According to ωB97M-V//r2SCAN+rVV10, the reaction O-[C4H12NSi]* + Hf(OiPr)4 → O-Hf(OiPr)3* + [C4H12NSi]OiPr (Hf(OiPr)4 = tetraisopropoxohafnium) at a full inhibitor layer of bis(dimethylamino)dimethylsilane (bound by SiMe2(NMe2)2 + H* → SiC4H12N* + C2H7N; 2.1 per nm²), less one molecule per cell, on amorphous SiO2 with 4.1 OH per 100 Å² of surface (1.45 nm² surface unit cell) (remark: not checked against measurements; an unconfirmed saddle; one patch of a glass that a learned potential made; the reference layer relaxed to a lower form; the slab has a lower form) has an E_TS relative to the separated reactants of 0.15 eV.